Calculated properties

crystal, system, method, remark, C-Mo-Cl bond angle (min.) [°], maximum C-Mo-Cl angle [°], ∠Cl–Mo–Cl [°]
gaseous MoCl2(CO)3, name: tricarbonyldichloromolybdenum, ωB97X-D3(BJ), a ground state's spin is unsure, 84, 155, 121